Computed values

We ran PBE0-D3(BJ) on the gas-phase reaction SiF3I → SiF3 + I and found that its reactant Si-I distance to the leaving group is 2.384 Å, its Wiberg-Mayer bond order to the leaving group (total) is 1.05, its relaxed bond stiffness (inverse compliance) of the bond being cleaved is 224 N/m, its net Bader charge on the leaving group in the reactant is -0.58 e and its vertical bond dissociation energy, electronic energy only is 355 kJ mol⁻¹.

We ran LAK on r2SCAN geometries on a Ga atom (bonded to 4 O; 3.97 Å from the defect) at an O vacancy holding two H (charge 0; as two H on metals; the missing O was bonded to 1 In and 2 Ga; nearest metals Ga at 1.8 Å, In at 2.1 Å, Ga at 2.5 Å, Zn at 3.3 Å and Ga at 3.4 Å) in amorphous indium gallium zinc oxide with an atomic ratio of In:Ga:Zn = 2:3:1 (remark: such values missed their lab check; a learned potential made the glass) and found that its NQCC C_Q for Ga-71 is -12.6 MHz.

When the aqueous cleavage of the Si-O bond of SiF-O at a corner of the cage Si4O6, whose other corners bear H (a cluster model of SiO2) by water (associative route in pure H₂O, 3 explicit waters in addition to the reactants) is calculated with LC-ωPBE-D3(BJ)/SMD//B3LYP-D4 (remark: this method missed its lab check), the G_rel of the reactant complex (RC) at 25 °C, with the infinitely separated reactants set to zero is 23.6 kJ mol⁻¹, the free energy of the Si–O bond-forming transition state TS1 relative to the isolated reactants at 25 °C is 32.1 kJ mol⁻¹, the free-energy difference at 25 °C (first intermediate, an adduct, minus separated reactants) is 9.6 kJ mol⁻¹, the relative Gibbs energy of TS2 (hydrogen transfer, 25 °C, separated reactants as zero) is 19.3 kJ mol⁻¹, the ΔG(separated reactants → adduct Int2) at 25 °C is 18.9 kJ mol⁻¹ and the free energy of the product complex with respect to the isolated reactants at 25 °C is -66.0 kJ mol⁻¹.

We ran scalar-relativistic LDA on an isolated pair of neutral Cr and Mn atoms (lowest electronic state found, relative to the separate atoms) (remark: not checked against measurements) and found that its V(r = 1.8 Å) is -1.773 eV, its V(r = 2 Å) is -1.733 eV and its V(r = 2.2 Å) is -1.664 eV.

We ran HSE06 at r2SCAN's lattice on interstitial F complexed with substitutional Sb (F_i–Sb_Si) in diamond cubic Si (charge 0, C3v symmetry, local vibrational mode: the only one, mainly a stretch of Si-F) and found that its harmonic mode frequency ω (64-site supercell, Brillouin zone sampled at one point) is 538 cm-1.

When one Ag atom on unsupported monolayer h-BN with a four-atom pore (one B and its three neighbours missing) is calculated with r2SCAN+rVV10 (remark: not checked against measurements; leaving the opening costs more), the penetration barrier through the sheet from the landing site is 0.03 eV and the penetration barrier through the sheet from the most stable site is 0.07 eV.

When wurtzite AlN doped with 4.17% Fe on the cation sites (zero external stress, random alloy modelled by one Al46Fe2N48 SQS) is calculated with PBEsol, the longitudinal acoustic velocity along c (open circuit) is 10.59 km s⁻¹.

We ran scalar-relativistic ωB97M-V on an isolated pair of neutral Ne and Xe atoms (lowest electronic state found, relative to the separate atoms) (remark: the same calculation in r2SCAN missed its lab check on noble gases' repulsion below 80 eV) and found that its V(r = 0.5 Å) is 1051.2 eV, its V(r = 0.6 Å) is 613.6 eV, its V(r = 0.7 Å) is 383.9 eV, its V(r = 0.8 Å) is 241.9 eV, its V(r = 0.9 Å) is 151.3 eV and its V(r = 1 Å) is 95.92 eV.

When one NH3 molecule in fluorosilicate glass (SiOF) with 7% F (modelled as Si36F8O68) (at one cell's lowest site, centred 2.38 Å from the nearest atom of the undisturbed glass, closest contact N to Si 2.05 Å) is calculated with PBE0-D3(BJ) on r2SCAN+rVV10 geometries (remark: not checked against measurements; the glass is a bond-switching model), the gas insertion energy E_ins (w.r.t. the free gas, negative for binding) is -0.61 eV.

When gaseous Ga(PH3) (name: (phosphine)gallium) is calculated with ωB97M-V//ωB97X-D3(BJ), the spin degeneracy of the electronic ground state is 2.

When the reaction Mo(cht)(CO)3 → Mo(cht)(CO)3* (between the inhibitors; Mo(cht)(CO)3 = tricarbonyl(cycloheptatriene)molybdenum) at a full inhibitor layer of bis(dimethylamino)dimethylsilane (bound by SiMe2(NMe2)2 → SiC4H12N* + C2H6N*; 1.3 per nm²) on clean W(110) (cell footprint 1.48 nm², gas pressure set to 10 Pa) is calculated with transition-state theory on optB88-vdW//r2SCAN+rVV10 (remark: not checked against measurements; from a constrained structure, not a true saddle; the inhibitors move aside, over an unknown barrier; the top may be a constrained point on the way into the layer; with estimated vibrations), the log10 of the net rate per site in s⁻¹ at 150 °C, for this reaction in the absence of competing ones is -19.6, the log10 of the net rate per site in s⁻¹ at 250 °C, for this reaction in the absence of competing ones is -16.8 and the log10 of the net rate per site in s⁻¹ at 350 °C, for this reaction in the absence of competing ones is -14.8.

When CHCCH(a) → CHC(a) + CH(a) on the rhodium (111) surface is calculated with harmonic transition-state theory on optB88-vdW//rev-vdW-DF2 (remark: the same calculation in rev-vdW-DF2 missed its lab check on barriers), the lg(k_fwd/s⁻¹) at 200 °C is -0.6, the lg(k_fwd/s⁻¹) at 300 °C is 1.9, the lg(k_fwd/s⁻¹) at 400 °C is 3.6 and the log10 of the site-normalized backward rate constant in s⁻¹ at unit coverages, 300 °C is 1.6.

When an In atom (bonded to 6 O; 3.45 Å from the defect) at an O vacancy holding two H (charge 0; as two H on metals; the missing O was bonded to 1 In and 2 Ga; nearest metals Ga at 1.8 Å, In at 2.1 Å, Ga at 2.9 Å, Ga at 3.0 Å and Ga at 3.3 Å) in a-InGaO (In:Ga = 1:1) is calculated with r2SCAN (remark: not checked against measurements; a learned potential made the glass; includes a lasting rearrangement of the glass; with the core hole its sign may differ), the In 1s XPS binding energy shift (initial-state approximation) referenced to the mean of all In sites in the defect-free film is -0.24 eV and the defect-induced initial-state shift in the In 1s binding energy of the same atom is -0.01 eV.

We ran r2SCAN+rVV10 on tetragonal (P42/nmc) HfO2:Sc with Sc at a cation-site fraction of 12.5% and compensating V_O at an O-site fraction of 3.12% (coherent with the (111) plane of the polar phase at 0% biaxial strain, in its own most stable orientation, one SQS supercell (Hf28Sc4O62)) (remark: the tetragonal cell is distorted, and is tetragonal only on average) and found that its effective coordination number of Sc is 5.7, its average first-shell bond length of Sc is 2.123 Å, its effective coordination number of Hf is 6.7, its average first-shell bond length of Hf is 2.138 Å, its effective coordination number of O is 3.4 and its average first-shell bond length of O is 2.139 Å.

We ran HISS on hydrogen interstitial (H_i) in amorphous Ga-Zn oxide with Ga:Zn = 1:1 (EF = E_CBM, μ = ½E(H2)) (remark: a learned potential made the glass; not checked against measurements) and found that its σ(E_f) over sites, q = +1 is 0.25 eV and its standard deviation σ of the site-resolved formation energies at charge -1 (hydridic H only at charge -1) is 0.37 eV.

We ran scalar-relativistic CCSD(T) on a pair of neutral Ca and Rh atoms in vacuum (lowest state found, impact parameter b = 0, vs. Ecm) (remark: not checked against measurements) and found that its r_min at 10 eV is 1.452 Å, its r_min at 30 eV is 1.262 Å, its r_min at 100 eV is 1.019 Å, its r_min at 300 eV is 0.804 Å, its r_min at 1000 eV is 0.582 Å and its r_min at 3000 eV is 0.398 Å.

We ran harmonic transition-state theory on optB88-vdW//rev-vdW-DF2 on Ti(CH3CH(CH3)O)(NH2)* → Ti(NH2)* + CH3CH(CH3)O* on the N/Ti-terminated TiN(100) surface (remark: the same calculation in rev-vdW-DF2 missed its lab check on barriers; the saddle has no imaginary mode on a rigid slab) and found that its lg(k_fwd/s⁻¹) at 200 °C is -11.0, its lg(k_fwd/s⁻¹) at 300 °C is -6.9, its lg(k_fwd/s⁻¹) at 400 °C is -4.1 and its log10 of the site-normalized backward rate constant in s⁻¹ at unit coverages, 300 °C is 8.2.

We ran r2SCAN+rVV10 on one N2 molecule in Si32P4O74 supercell representing PSG with Si/P = 8 (at the minimum-energy site of one simulation cell, centre 3.25 Å from the closest atom of the guest-free glass, closest contact N···O = 3.13 Å) (remark: not checked against measurements; the glass is a bond-switching model) and found that its gas insertion energy E_ins (w.r.t. the free gas, negative for binding) is -0.29 eV and its solution-energy zero-point correction ΔE_ZPE is 0.02 eV.

We ran B2GP-PLYP-D3(BJ)//ωB97X-D3(BJ) on the gas-phase dissociative ionization e⁻ + C5Me5H → C5Me5⁺ + H + 2 e⁻ (parent molecule: pentamethylcyclopentadiene) (remark: this method's mean absolute error is over its lab check's limit) and found that its reaction threshold energy from thermochemistry at 0 K is 9.99 eV.

When a C atom (in C10H10ClHf; bonded to H, 2 C and Hf; one of 10 alike) of the adsorbed product of the step O-H* + HfCp2Cl2 → O-Hf(C5H5)2Cl* + HCl on hydroxylated α-cristobalite SiO2(101) (single silanols, 4.9 OH/nm²) (adsorbate coverage of 0.61 per nm²) is calculated with HSE06 ΔSCF on r2SCAN+rVV10 geometries (remark: not checked against measurements; the product may have lower forms), the core-level C 1s binding-energy shift (relative to C bonded to H, 2 C and Hf in gaseous HfCp2Cl2) is 0.00 eV.

We ran ωB97M-V//ωB97X-D3(BJ) on the gas-phase dissociation MnF4⁺ → MnF3⁺ + F (remark: not checked against measurements) and found that its ΔE_diss(0 K) is 1.98 eV.

We ran r2SCAN+rVV10//PBE0-D3(BJ) on the gas-phase reaction ScCl3 → ScCl2 + Cl (remark: not checked against measurements) and found that its enthalpy of reaction at 298 K is 502.3 kJ mol⁻¹.

When a Br atom (in Br2Ge; bonded to Ge, and to 3 Cu of the surface; one of 2 alike) of reacted GeBr4 (split into Br2Ge (on Cu) and 2 × Br (on Cu)) on clean Cu(111) (adsorbate coverage of 1.14 per nm²) is calculated with RPBE ΔSCF on r2SCAN+rVV10 geometries (remark: not checked against measurements; other products may be lower), the ΔEB(Br 3d5/2) relative to Ge-bonded Br in GeBr4 gas with the surface's pre-adsorption work function added is -2.70 eV.

When a pair of neutral V and Rh atoms in vacuum (lowest electronic state found, unrestricted calculation) is calculated with scalar-relativistic r2SCAN (remark: spin-contaminated, so the true ground state's may differ), the net number of unpaired spins at a separation of 1.8 Å is 2.

When Al–Cl scission in adsorbed Al(CH3CH(CH2)CH3)3Cl yielding surface-bound Al(CH3CH(CH2)CH3)3 and Cl fragments on Al/Rh-terminated RhAl(110) is calculated with rev-vdW-DF2 (remark: this method puts whole depositions too far uphill), the energy of reaction with all species adsorbed separately is -0.38 eV.

When Sc/Nb co-substituted Pca2₁ Hf0.5Zr0.5O2 (Sc on 12.5% of cation sites, Nb on 12.5% of cation sites) (zero external stress, one Hf12Zr12Sc4Nb4O64 SQS supercell, one domain, index 1 for the long axis and 3 for the polar axis, pointing along P relative to fluorite) is calculated with r2SCAN (remark: not checked against measurements), the piezoelectric tensor component d33 is -1.6 pm/V, the piezoelectric tensor component d31 is -6.7 pm/V, the piezoelectric tensor component d32 is -2.6 pm/V, the piezoelectric tensor component d15 is -5.6 pm/V, the piezoelectric tensor component d24 is 8.1 pm/V and the effective piezoelectric coefficient d33,f of a clamped film along c is -3.96 pm/V.

When an antipolar o-HfO2 (100) film (Pbca, freestanding, 6 cation layers thick) (indexed in a 10.0 × 5.2 × 5.0 Å basis, double-sided H2O adsorption, 3 per side per 26 Å² cell) is calculated with one-shot HSE06 on r2SCAN+rVV10 orbitals and geometries (remark: this method missed its lab check; some molecules are loosely bound and turn easily; sensitive to the arrangement of H; the k-mesh can miss a band edge), the IP (bulk VBM, average of both sides) is 8.66 eV.

When an O atom (bonded to 1 In, 1 Ga and 1 Zn at 1.83 to 2.12 Å) in amorphous indium gallium zinc oxide with an atomic ratio of In:Ga:Zn = 3:1:2 (no defects, quench #4) is calculated with r2SCAN with semicore states (remark: such values missed their lab check; a learned potential made the glass), the NQCC C_Q for ¹⁷O is 4.86 MHz.

When the gas-phase dissociation BMe2(O2CH)⁻ → BMe2⁻ + O2CH is calculated with ωB97M-V//ωB97X-D3(BJ) (remark: not checked against measurements; the ion is at best metastable), the ΔE_diss(0 K) is 5.53 eV.

We ran transition-state theory on r2SCAN+rVV10 on Mo(CO)6 adsorbed on a full inhibitor layer of pyridine (bound by pyridine → pyridine*; 0.9 per nm²) on a-Al2O3 slab with 7.2 surface OH per nm² (simulation cell cross-section 1.11 nm²) (remark: not checked against measurements; one patch of a glass that a learned potential made; the slab has a lower form; with estimated vibrations) and found that its Arrhenius activation energy for molecular desorption (250 °C) is 0.78 eV, its log10(A_des / s⁻¹) for molecular desorption at 250 °C is 16.4, its log10 of the molecular desorption rate constant in s⁻¹ at 150 °C is 7.2, its log10 of the molecular desorption rate constant in s⁻¹ at 250 °C is 9.0 and its log10 of the molecular desorption rate constant in s⁻¹ at 350 °C is 10.1.

We ran rev-vdW-DF2//r2SCAN+rVV10 on H2O adsorbed on chlorinated rutile TiO2(110) with 2.6 terminal and 2.6 bridging Cl per nm² (adsorbed without dissociation, 0.87/nm²) (remark: not checked against measurements; depends on the slab's thickness) and found that its adsorption energy E_ads (negative = exothermic) is -1.14 eV.

When the etch step *Al + *Cl → AlCl(g) (the Al is an adatom, and takes Cl from the terrace) on Al(111) + 0.9 Cl nm⁻² (terrace) (1.10 nm^2 surface supercell) is calculated with rev-vdW-DF2//r2SCAN+rVV10 (remark: not checked against measurements; the saddle may be that of another motion), the activation energy is 0.03 eV, the Ea,rev (from the adsorbed products) is 0.06 eV and the overall energy barrier, desorption included (largest energy rise from any state to any later state) is 1.07 eV.